Computed values

ZnIn2SnO6 (space group Ibca); r2SCANh; optical dielectric constant: 3.98; min. optical phonon freq. (Γ point): 100 cm^-1; ω$_{max}$(Γ) with LO–TO splitting: 685 cm^-1